Calculated properties

| crystal | space group | method | result |
|---|---|---|---|
| Ag5 Bi1 Se4 | Immm | DFT (r2SCAN) | electrons per atom (filled shells, Ag 4d) 9.9; band centre from the valence band top (filled shells, Ag 4d) -3.96 eV; electrons per atom (filled shells, Bi 6s) 2.0; band centre from the valence band top (filled shells, Bi 6s) -11.06 eV; electrons per atom (filled shells, Bi 6p) 2.3; electrons per atom (filled shells, Se 4p) 4.8 |
| Cu3 Ni4 O12 Y1 | Im-3 | r²SCAN+U | electrons per atom (filled shells, O 2p) 5.0; band centre from the Fermi level (filled shells, O 2p) -3.56 eV |
| Rb2UTe3O12 | R-3m | DFT (r2SCAN) | electrons per atom (filled shells, Te 5s) 0.8; band centre from the Fermi level (filled shells, Te 5s) -11.16 eV; electrons per atom (filled shells, Te 5p) 1.2; band centre from the Fermi level (filled shells, Te 5p) -7.84 eV; electrons per atom (filled shells, O 2p) 4.8; band centre from the Fermi level (filled shells, O 2p) -4.62 eV |
| Ba2BiScO5 | Cmc21 | DFT (r2SCAN) | electrons per atom (filled shells, Ba 5p) 5.9; band centre from the valence band top (filled shells, Ba 5p) -11.16 eV; electrons per atom (filled shells, Bi 6s) 1.7; band centre from the valence band top (filled shells, Bi 6s) -8.61 eV; electrons per atom (filled shells, Bi 6p) 1.5; band centre from the valence band top (filled shells, Bi 6p) -3.55 eV |
| Ba1 Cu1 Hf2 P4 | Cmcm | DFT (r2SCAN) | electrons per atom (filled shells, Ba 5p) 6.0; band centre from the Fermi level (filled shells, Ba 5p) -12.86 eV; electrons per atom (filled shells, Hf 5d) 2.9; electrons per atom (filled shells, Cu 3d) 9.6; band centre from the Fermi level (filled shells, Cu 3d) -3.46 eV; electrons per atom (filled shells, P 3p) 4.1 |
| Al4 La1 Sc5 | P4/mmm | DFT (r2SCAN) | electrons per atom (filled shells, La 5d) 2.6; band centre from the Fermi level (filled shells, La 5d) -1.08 eV; electrons per atom (filled shells, La 4f) 0.1; band centre from the Fermi level (filled shells, La 4f) -0.58 eV; electrons per atom (filled shells, Sc 3d) 1.9; band centre from the Fermi level (filled shells, Sc 3d) -1.65 eV |
| F6 Fr2 Rb1 V1 | R-3m | r²SCAN+U | electrons per atom (filled shells, Rb 4p) 6.0; band centre from the valence band top (filled shells, Rb 4p) -10.36 eV; electrons per atom (filled shells, V 3d) 2.9; band centre from the valence band top (filled shells, V 3d) -2.29 eV; electrons per atom (filled shells, F 2p) 5.7; band centre from the valence band top (filled shells, F 2p) -4.42 eV |
| Cu2 Hf1 Se1 Te2 | C2/m | DFT (r2SCAN) | electrons per atom (filled shells, Cu 3d) 9.8; band centre from the valence band top (filled shells, Cu 3d) -2.85 eV; electrons per atom (filled shells, Hf 5d) 2.9; band centre from the valence band top (filled shells, Hf 5d) -3.30 eV; electrons per atom (filled shells, Te 5s) 1.8; band centre from the valence band top (filled shells, Te 5s) -11.46 eV |
| NdPt4Ge12 | Im-3 | DFT (r2SCAN) | electrons per atom (filled shells, Nd 5d) 2.1; band centre from the Fermi level (filled shells, Nd 5d) -2.70 eV; electrons per atom (filled shells, Pt 5d) 8.9; band centre from the Fermi level (filled shells, Pt 5d) -3.91 eV; electrons per atom (filled shells, Ge 4s) 1.5; band centre from the Fermi level (filled shells, Ge 4s) -8.27 eV |
| Hf2MnAl3 | R-3m | DFT (r2SCAN) | electrons per atom (filled shells, Hf 5d) 3.1; band centre from the Fermi level (filled shells, Hf 5d) -1.80 eV; electrons per atom (filled shells, Mn 3d) 5.7; band centre from the Fermi level (filled shells, Mn 3d) -2.62 eV; electrons per atom (filled shells, Al 3p) 2.4; band centre from the Fermi level (filled shells, Al 3p) -3.40 eV |
| Cu2 Fr2 S4 Ti1 | P42/mcm | r²SCAN+rVV10 | electrons per atom (filled shells, Cu 3d) 9.7; band centre from the valence band top (filled shells, Cu 3d) -1.74 eV; electrons per atom (filled shells, Ti 3d) 2.8; band centre from the valence band top (filled shells, Ti 3d) -2.58 eV; electrons per atom (filled shells, S 3p) 4.9; band centre from the valence band top (filled shells, S 3p) -2.90 eV |
| Ra5Po4S | Immm | r²SCAN+rVV10 | electrons per atom (filled shells, Po 6p) 5.4; band centre from the valence band top (filled shells, Po 6p) -0.92 eV; electrons per atom (filled shells, S 3p) 5.5; band centre from the valence band top (filled shells, S 3p) -1.35 eV |
| B1 La2 Pd6 | P-3m1 | DFT (r2SCAN) | electrons per atom (filled shells, La 5d) 2.1; band centre from the Fermi level (filled shells, La 5d) -3.12 eV; electrons per atom (filled shells, La 4f) 0.2; band centre from the Fermi level (filled shells, La 4f) -2.92 eV; electrons per atom (filled shells, Pd 4d) 9.2; band centre from the Fermi level (filled shells, Pd 4d) -3.52 eV |
| Li1 Pd2 Sn4 Yb1 | Amm2 | DFT (r2SCAN) | electrons per atom (filled shells, Sn 5s) 1.4; band centre from the Fermi level (filled shells, Sn 5s) -7.55 eV; electrons per atom (filled shells, Sn 5p) 2.7; band centre from the Fermi level (filled shells, Sn 5p) -3.20 eV |
| Sr2CeHfO6 | P21/c | DFT (r2SCAN) | electrons per atom (filled shells, Ce 5d) 1.5; band centre from the valence band top (filled shells, Ce 5d) -2.25 eV; electrons per atom (filled shells, Ce 4f) 0.9; band centre from the valence band top (filled shells, Ce 4f) -0.89 eV; electrons per atom (filled shells, Hf 5d) 1.7; band centre from the valence band top (filled shells, Hf 5d) -2.40 eV |
| Magnéli phase Ti5O9 | - | r²SCAN+U | electrons per atom (filled shells, Ti 3d) 2.0; band centre from the valence band top (filled shells, Ti 3d) -4.95 eV; electrons per atom (filled shells, O 2p) 4.9; band centre from the valence band top (filled shells, O 2p) -5.06 eV |
| As1 Ba2 Ca1 O6 | Fm-3m | DFT (r2SCAN) | electrons per atom (filled shells, O 2p) 5.1; band centre from the Fermi level (filled shells, O 2p) -1.91 eV |
| O1 P1 Y1 Zn1 | R-3m | DFT (r2SCAN) | electrons per atom (filled shells, Y 4d) 1.4; band centre from the valence band top (filled shells, Y 4d) -4.58 eV; electrons per atom (filled shells, Zn 3d) 10; band centre from the valence band top (filled shells, Zn 3d) -7.48 eV; electrons per atom (filled shells, P 3p) 4.6; band centre from the valence band top (filled shells, P 3p) -3.03 eV |
| Ir3 Pt1 Sb4 Sr2 | P-4m2 | DFT (r2SCAN) | electrons per atom (filled shells, Ir 5d) 8.3; band centre from the Fermi level (filled shells, Ir 5d) -2.71 eV; electrons per atom (filled shells, Pt 5d) 9.2; band centre from the Fermi level (filled shells, Pt 5d) -3.55 eV; electrons per atom (filled shells, Sb 5s) 1.6; band centre from the Fermi level (filled shells, Sb 5s) -10.28 eV |
| B1 F4 In1 | Pnma | DFT (r2SCAN) | electrons per atom (filled shells, In 5s) 1.9; band centre from the valence band top (filled shells, In 5s) -0.54 eV; electrons per atom (filled shells, In 5p) 0.3; band centre from the valence band top (filled shells, In 5p) -4.61 eV; electrons per atom (filled shells, B 2p) 0.8; band centre from the valence band top (filled shells, B 2p) -6.67 eV |
| Fr1 Na1 Po1 | P4/nmm | r²SCAN+rVV10 | electrons per atom (filled shells, Po 6p) 5.3; band centre from the valence band top (filled shells, Po 6p) -0.69 eV |
| CaPuO4 | R-3m | r²SCAN+U | electrons per atom (filled shells, Pu 6d) 1.5; band centre from the valence band top (filled shells, Pu 6d) -4.12 eV; electrons per atom (filled shells, Pu 5f) 4.7; band centre from the valence band top (filled shells, Pu 5f) -2.24 eV; electrons per atom (filled shells, O 2p) 4.7; band centre from the valence band top (filled shells, O 2p) -2.90 eV |
| Y2RhAgC | P4/mmm | DFT (r2SCAN) | electrons per atom (filled shells, Y 4d) 2.0; band centre from the Fermi level (filled shells, Y 4d) -2.48 eV; electrons per atom (filled shells, Rh 4d) 8.0; band centre from the Fermi level (filled shells, Rh 4d) -3.15 eV; electrons per atom (filled shells, Ag 4d) 9.8; band centre from the Fermi level (filled shells, Ag 4d) -5.15 eV |
| Hf3CAs | Cmcm | DFT (r2SCAN) | electrons per atom (filled shells, Hf 5d) 3.0; band centre from the Fermi level (filled shells, Hf 5d) -2.72 eV; electrons per atom (filled shells, C 2p) 3.3; band centre from the Fermi level (filled shells, C 2p) -3.57 eV; electrons per atom (filled shells, As 4s) 1.4; band centre from the Fermi level (filled shells, As 4s) -12.14 eV |